tetragonal Ti$_2$NiCu (P4/mmm) was studied in DFT (r2SCAN), where its interband ε$_2$ averaged over 800–2500 nm equals 38.

Within DFT (r2SCAN), monoclinic Zr$_3$Ni$_2$Pd$_2$Sb$_4$ (Pm) is found to have a total DOS at the Fermi energy calculated with SOC of 0.29 per eV per atom.

Within r2SCAN+rVV10, Cs4HgCl6 (P4/mnc) is found to have a convex hull distance ΔE$_{hull}$ of 14 meV/atom, a cohesive energy (E$_{coh}$) of 3.01 eV atom⁻¹, a density of 4.11 g/cm^3 and a formation energy with SOC of -1.946 eV atom⁻¹.

monoclinic Ba$_2$InSn$_2$ (C2/m) was studied in DFT (r2SCAN), where its partial DOS of Ba 5d states at E$_F$ per eV and Ba atom equals 0.17, its partial DOS of In 5s states at E$_F$ per eV and In atom equals 0.019, its partial DOS of In 5p states at E$_F$ per eV and In atom equals 0.074, its partial DOS of Sn 5s states at E$_F$ per eV and Sn atom equals 0.012 and its partial DOS of Sn 5p states at E$_F$ per eV and Sn atom equals 0.16.

orthorhombic Tb$_2$Ru$_3$Ge$_5$ (Ibam) was studied in DFT (r2SCAN), where its ρλ figure of merit along the worst transport axis equals 212 ×10⁻¹⁶ Ω m².

tetragonal La$_2$IrGa$_7$ (P$\bar{4}$m2) was studied in DFT (r2SCAN), where its electron occupation of the 4s subshell per gallium atom equals 1.0, its barycentre of the filled part of the Ga 4s band referenced to the Fermi energy equals -7.07 eV, its electron occupation of the 4p subshell per gallium atom equals 2.1 and its barycentre of the filled part of the Ga 4p band referenced to the Fermi energy equals -3.65 eV.

AlVWO6 (P-31c) was studied in r2SCAN+U, where its Pugh ratio (K/G) equals 3.05, its P-wave velocity V$_P$ equals 6.73 km/s, its transverse elastic wave velocity v$_t$ equals 3.21 km/s, its mean acoustic wave velocity equals 3.61 km/s, its θ$_D$ equals 497 K and its minimum phonon thermal conductivity equals 1.6 W/m·K.

monoclinic Na$_3$YSb$_2$Te$_6$ (C2/m) was studied in r2SCAN+rVV10, where its ΔH$_f$ equals -0.88 eV atom⁻¹.

monoclinic Hf$_2$ZrNiPd$_3$As$_4$ (Pm) was studied in DFT (r2SCAN), where its shortest Ni–As distance equals 2.39 angstrom, its shortest Pd–As distance equals 2.45 angstrom, its shortest Hf–As distance equals 2.62 angstrom and its shortest Zr–As distance equals 2.77 angstrom.

monoclinic C$_5$H$_8$O$_5$ (C2) was studied in r2SCAN+rVV10, where its Pugh ratio (K/G) equals 2.64, its P-wave velocity V$_P$ equals 3.93 km/s, its transverse elastic wave velocity v$_t$ equals 1.97 km/s, its mean acoustic wave velocity equals 2.21 km/s, its θ$_D$ equals 320 K and its minimum phonon thermal conductivity equals 1.0 W/m·K.

Within DFT (r2SCAN), rhombohedral GdScO$_2$ (R$\bar{3}$m) is found to have a largest spin magnetic moment in an atom-centered sphere of 6.89 μB.

cubic Sr$_3$BiP (Pm$\bar{3}$m) was studied in r2SCAN+rVV10, where its mean atoms-in-molecules (AIM) basin volume for Sr equals 23.4 Å3, its mean atoms-in-molecules (AIM) basin volume for Bi equals 78.9 Å3 and its mean atoms-in-molecules (AIM) basin volume for P equals 39.2 Å3.